Simulation summary

Calculations on tetragonal CsCaPt5Bi2 (space group P4/mmm, no. 123) with a learned potential, which relaxed it where DFT didn't yield a volume from machine-learning force field relaxation without DFT refinement of 23.07 Å³ per atom, a ML-potential formation energy at its own relaxed geometry of -0.396 eV per atom and an energy relative to competing phases after MLIP-only relaxation of 52 meV atom⁻¹.
Calculations on Mo2TcC3 (space group P-62m) with r2SCAN yield a crystal density of 8.89 g/cm³, an E_compound − E_competing phases of 22 meV atom⁻¹, a cohesion energy of 6.83 eV per atom and a DOS(E_F) of 0.29 per eV per atom.
With VASP (PBEsol, Makov-Payne), we obtain for four-coordinate F with Sn and Al neighbors in Y2O3 (Δμ(O) = −4 eV) a first-electron relaxation energy of 1.56 eV, a vertical excitation energy of the first trapped electron to the conduction band edge of 2.92 eV and an effective Hubbard U of the defect of -1.11 eV.
Calculations on H3CO–Si(O)(O)–O–Si–F dimers with r²SCAN ΔSCF with a full core hole yield a ΔE_B(Si 2p) of the right atom of 1.98 eV.
With PBE surface energies in the Wulff construction, we obtain for the AgZn (B2) phase at Zn richness 0.32 a fractional area of the dominant facet family of 63.7 %.
With r²SCAN solubility by mass action in a pair-diffusion simulation, we obtain for a layer of silicon 27 nm thick containing 3.6×10¹⁹ cm⁻³ arsenic on a substrate doped with aluminum to 1×10¹⁸ cm⁻³, following heat treatment at 1000 °C for 112 seconds an active doping level at the surface of 3.06 10¹⁹ cm⁻³.
With r2SCAN, we obtain for GdNiSb2 (space group P4/nmm) a magnetic moment of 0.00 Bohr magnetons per atom.
With PBEsol (on a learned potential's structures, which DFT didn't relax again where its forces were small, with any size correction from that potential's own relaxations), we obtain for Na2CaCl4 (space group Pbam) (ion: Na, by: vacancy, directions: 1) a Na vacancy migration barrier of 0.17 eV.
Calculations on rhombohedral Ti6Sn2C5 (space group R-3m, no. 166) with r2SCAN yield a crystal density of 5.84 g/cm³, a cohesion energy of 6.39 eV per atom and a DOS(E_F) of 0.215 per eV per atom.
Calculations on K6PCl3 (space group R3) with HSE06 yield a computed smallest direct band-gap energy E_g,dir of 1.03 eV.
Calculations on LaN (space group R3m) with BEEF-vdW yield a magnetic moment of 0.00 Bohr magnetons per atom.
With RPBE, we obtain for tetragonal NbGa2(1 1 6) (space group I4_1/amd, no. 141) an E_a(N2(g) dissociative adsorption, RPBE) of 1.27 eV, a ΔE‡(N2* dissociation, RPBE) of 1.74 eV, a RPBE energy of the N2 dissociation transition state relative to the gas-phase molecule and clean surface of 1.27 eV, a non-dissociative N2 adsorption energy with the RPBE functional of -0.47 eV and a final-state energy E_FS for N2 dissociation (adjacent fragments, RPBE) of -0.59 eV.
With r2SCAN, we obtain for GaAlS3 (space group Cc) a V/N of 21.9 Å³ per atom.
With PBE, we obtain for B2 ScZn(1 1 1) a work function φ of 3.42 eV.
With r2SCAN, we obtain for MgRhP (space group Pnma) a crystal density of 5.94 g/cm³, an E_compound − E_competing phases of 16 meV atom⁻¹, a cohesion energy of 4.31 eV per atom and a DOS(E_F) of 0.38 per eV per atom.
Calculations on rhombohedral TlBiCl6 (space group R3, no. 146) with HSE06 yield a computed smallest direct band-gap energy E_g,dir of 3.16 eV.
With r2SCAN, we obtain for cotunnite TaON(0 1 1) a surface energy per unit area of 0.94 J m-2.
Calculations on the HS–Si–Si–OH dimer with one S atom inserted into the dimer bond with PBE yield an E_strain + E_steric of 0.49 eV per dimer and an E_ion of 5.16 eV.
Calculations on Hg5In2Te8 (space group P-4m2) with PBE yield a crystal density of 6.56 g/cm³, an E_compound − E_competing phases of 49 meV atom⁻¹, a cohesion energy of 1.84 eV per atom and a DOS(E_F) of 0.08 per eV per atom. As measured, Hg5In2Te8 (cubic, sphalerite type, F-43m) has a density of 7.4069 g/cm³ (calculated from lattice parameter).
With r²SCAN+rVV10, we obtain for monoclinic Sr(H2PO2)2 (space group C2/c, no. 15) a computed E_g of 5.94 eV.
Calculations on cubic Re3Ge3As4 (space group Im-3m, no. 229) with r2SCAN yield a crystal density of 10.56 g/cm³, a cohesion energy of 4.57 eV per atom and a DOS(E_F) of 0.31 per eV per atom.
With our DFT code (PBEsol), we obtain for Si: silicon with 2 Si and 1 Sn added, structure cb4231 an E − E_start of -2.11 eV.
With HSE (33% exact exchange) with Kumagai-Oba correction, we obtain for GaAs:Be ([Be] = 10^18.7 cm⁻³, growth temperature 900 °C, anion share 0) an acceptor ionization energy of 0.0205 eV.
Calculations on cubic RhIrAs(2 1 0) (space group F-43m, no. 216) with learned potential, on a structure that it relaxed and DFT didn't yield a H adsorption energy from a machine-learned potential (structure relaxed with the same potential) of -0.76 eV, an E_ads(CH3) from MLIP relaxation of 0.10 eV and a ΔE_ads(H) − ΔE_ads(CH3) (MLIP energies, MLIP-relaxed geometry) of -0.85 eV.